Ba₆Pt₂HI₃ (No. 12) by r2SCAN+rVV10 -> Ba–H nearest-neighbor distance 3.08 Å, Ba–Pt nearest-neighbor distance 3.10 Å, Ba–I nearest-neighbor distance 3.64 Å
Ba₄AcIr₃O₁₂ (No. 12) by DFT-r2SCAN -> Ir–O nearest-neighbor distance 1.91 Å, Ac–O nearest-neighbor distance 2.40 Å, Ba–O nearest-neighbor distance 2.68 Å
RbNbI₆ (No. 15) by r2SCAN+rVV10 -> Nb–I nearest-neighbor distance 2.76 Å, Rb–I nearest-neighbor distance 3.92 Å
KMgInCl₄ (No. 11) by r2SCAN+rVV10 -> Mg–Cl nearest-neighbor distance 2.31 Å, In–Cl nearest-neighbor distance 3.10 Å, K–Cl nearest-neighbor distance 3.11 Å
Na₂SrAsH (No. 123) by DFT-r2SCAN -> Na–H nearest-neighbor distance 2.28 Å, Sr–H nearest-neighbor distance 2.55 Å, Sr–As nearest-neighbor distance 3.23 Å
promethium sesquioxide (No. 12) by DFT-r2SCAN -> Pm–O nearest-neighbor distance 2.28 Å
Zr₃NiPtAuZn₃ (No. 174) by DFT-r2SCAN -> Ni–Zn nearest-neighbor distance 2.57 Å, Au–Zn nearest-neighbor distance 2.61 Å, Pt–Zn nearest-neighbor distance 2.66 Å, Zr–Ni nearest-neighbor distance 2.73 Å
TaNb₆Sb (No. 38) by DFT-r2SCAN -> dNN(Nb–Nb) 2.81 Å, Ta–Nb nearest-neighbor distance 2.86 Å, Nb–Sb nearest-neighbor distance 2.87 Å
CdInVF₆ (No. 5) by r2SCAN+U -> V–F nearest-neighbor distance 1.94 Å, Cd–F nearest-neighbor distance 2.23 Å, In–F nearest-neighbor distance 2.70 Å
MnAlSi (Pnma) by DFT-r2SCAN -> Mn–Si nearest-neighbor distance 2.42 Å, Mn–Al nearest-neighbor distance 2.46 Å
Nb₄InGaB₂ (No. 187) by DFT-r2SCAN -> Nb–B nearest-neighbor distance 2.24 Å, Nb–Ga nearest-neighbor distance 2.83 Å, Nb–In nearest-neighbor distance 3.04 Å
LiCa₂ScTe₄ (No. 10) by r2SCAN+rVV10 -> Sc–Te nearest-neighbor distance 2.93 Å, Li–Te nearest-neighbor distance 2.97 Å, Ca–Te nearest-neighbor distance 3.12 Å
(H3O)C2O2Cl3·5H2O (P-1) by r2SCAN+rVV10 -> H–O nearest-neighbor distance 0.98 Å, C–O nearest-neighbor distance 1.24 Å, dNN(C–C) 1.57 Å, C–Cl nearest-neighbor distance 1.77 Å
Ga₂ZrCl₆ (No. 14) by r2SCAN+rVV10 -> Zr–Cl nearest-neighbor distance 2.46 Å, Ga–Cl nearest-neighbor distance 2.91 Å
V₁₄WRu (No. 65) by DFT-r2SCAN -> dNN(V–V) 2.55 Å, V–Ru nearest-neighbor distance 2.59 Å, V–W nearest-neighbor distance 2.59 Å
KTlSe3 (Cmc21) by r2SCAN+rVV10 -> dNN(Se–Se) 2.40 Å, Tl–Se nearest-neighbor distance 3.21 Å, K–Se nearest-neighbor distance 3.26 Å
LiCe5S8 (I-4) by DFT-r2SCAN -> Li–S nearest-neighbor distance 2.83 Å, Ce–S nearest-neighbor distance 2.85 Å
Y₃PtZn₃Ge₂ (No. 189) by DFT-r2SCAN -> Pt–Zn nearest-neighbor distance 2.66 Å, Zn–Ge nearest-neighbor distance 2.73 Å, Y–Pt nearest-neighbor distance 2.87 Å
MnPdPtO₆ (No. 163) by DFT-r2SCAN -> Mn–O nearest-neighbor distance 1.93 Å, Pd–O nearest-neighbor distance 1.99 Å, Pt–O nearest-neighbor distance 1.99 Å
ScZr₃N (No. 14) by DFT-r2SCAN -> Zr–N nearest-neighbor distance 2.24 Å, Sc–Zr nearest-neighbor distance 3.20 Å
Sr₂Pt₄CuAs₃ (No. 115) by DFT-r2SCAN -> Pt–As nearest-neighbor distance 2.47 Å, Pt–Cu nearest-neighbor distance 2.51 Å, Sr–Cu nearest-neighbor distance 3.28 Å
Y₂HfRh₃ (No. 164) by DFT-r2SCAN -> Y–Rh nearest-neighbor distance 2.80 Å, Hf–Rh nearest-neighbor distance 2.85 Å
C₉H₁₃NO₅ (No. 2) by r2SCAN+rVV10 -> C–H nearest-neighbor distance 1.09 Å, C–O nearest-neighbor distance 1.22 Å, C–N nearest-neighbor distance 1.31 Å, O–N nearest-neighbor distance 1.39 Å, dNN(C–C) 1.40 Å
CsNp₂F₇ (No. 38) by r2SCAN+U -> Np–F nearest-neighbor distance 2.33 Å, Cs–F nearest-neighbor distance 3.23 Å
AuBiAs2 (C2/m) by DFT-r2SCAN -> dNN(As–As) 2.46 Å, Au–As nearest-neighbor distance 2.59 Å, Bi–As nearest-neighbor distance 3.00 Å
BaSrBiF₂ (No. 107) by r2SCAN+rVV10 -> Sr–F nearest-neighbor distance 2.47 Å, Ba–F nearest-neighbor distance 2.62 Å, Sr–Bi nearest-neighbor distance 3.64 Å
SnP (P-3m1) by r2SCAN+rVV10 -> dNN(P–P) 2.18 Å, Sn–P nearest-neighbor distance 2.66 Å
V₂ZnC MAX phase by DFT-r2SCAN -> V–C nearest-neighbor distance 2.00 Å, V–Zn nearest-neighbor distance 2.73 Å
V₂CoB₂ (No. 127) by DFT-r2SCAN -> dNN(B–B) 1.76 Å, Co–B nearest-neighbor distance 2.23 Å, V–B nearest-neighbor distance 2.24 Å
KCoAlCl₆ (No. 5) by r2SCAN+U+rVV10 -> Al–Cl nearest-neighbor distance 2.33 Å, Co–Cl nearest-neighbor distance 2.44 Å, K–Cl nearest-neighbor distance 3.07 Å
Mn2Cu3Au4 (C2/m) by DFT-r2SCAN -> Cu–Au nearest-neighbor distance 2.64 Å, dNN(Cu–Cu) 2.64 Å, Mn–Au nearest-neighbor distance 2.71 Å
Ba₂MgO₂Cl₂ (No. 139) by DFT-r2SCAN -> Mg–O nearest-neighbor distance 2.12 Å, Ba–O nearest-neighbor distance 2.74 Å, Mg–Cl nearest-neighbor distance 2.82 Å